## CrHfAs2 (#164)
N12 results
formation energy: -0.61 eV per atom

## ScGaN2 (#160)
hybrid DFT (HSE06) results
atomic volume: 12.9 Å^3/atom